First-principles data

ScZr3N4 (Pm-3m), interstitial O by r²SCAN → binding energy of a single interstitial O atom 0.82 eV, relaxation volume of one O interstitial 11.4 Å³, change in total magnetization of the cell upon insertion of one O atom 0.00 μB
Co₂AlSi₂ (P3̄m1), Oᵢ by r²SCAN → binding energy of a single interstitial O atom 1.29 eV, relaxation volume of one O interstitial 8.6 Å³, change in total magnetization of the cell upon insertion of one O atom 0.00 μB
Mo3Zn2N (P4132), interstitial O by revTPSS → binding energy of a single interstitial O atom 0.34 eV, relaxation volume of one O interstitial 11.0 Å³, change in total magnetization of the cell upon insertion of one O atom 0.00 μB
Mg₂Pt₆B (P4/mmm), Oᵢ by r²SCAN (remark: with the framework broken) → binding energy of a single interstitial O atom 1.12 eV
CoGa₂Al₆ (P6̄2m), Oᵢ by r²SCAN → binding energy of a single interstitial O atom 3.08 eV, relaxation volume of one O interstitial 11.5 Å³, change in total magnetization of the cell upon insertion of one O atom 0.00 μB
HfZr₄O (C2/c), Oᵢ by r²SCAN → binding energy of a single interstitial O atom 5.96 eV, relaxation volume of one O interstitial 0.9 Å³, change in total magnetization of the cell upon insertion of one O atom 0.00 μB
Cd₃Zn₂TeSe₄ (Imm2), Oᵢ by r²SCAN+rVV10 → binding energy of a single interstitial O atom 0.31 eV, relaxation volume of one O interstitial 6.2 Å³, change in total magnetization of the cell upon insertion of one O atom 0.00 μB
Ba₆MgHf(BO₃)₆ (R3̄), Oᵢ by BEEF-vdW → binding energy of a single interstitial O atom -0.94 eV, relaxation volume of one O interstitial 21.0 Å³, change in total magnetization of the cell upon insertion of one O atom 0.00 μB
L12 Zr₃Al, Oᵢ by r²SCAN → binding energy of a single interstitial O atom 4.99 eV, relaxation volume of one O interstitial 6.3 Å³
HfGa₂ (I4₁/amd), Oᵢ by r²SCAN → binding energy of a single interstitial O atom 2.32 eV, relaxation volume of one O interstitial 13.9 Å³, change in total magnetization of the cell upon insertion of one O atom 0.00 μB
BaNi₁₂B₆ (R3̄m), Oᵢ by r²SCAN → binding energy of a single interstitial O atom 0.93 eV, relaxation volume of one O interstitial 8.1 Å³, change in total magnetization of the cell upon insertion of one O atom 0.00 μB
Zr₅CN₄ (R3̄m), Oᵢ by r²SCAN → binding energy of a single interstitial O atom 1.16 eV, relaxation volume of one O interstitial 11.4 Å³, change in total magnetization of the cell upon insertion of one O atom 0.00 μB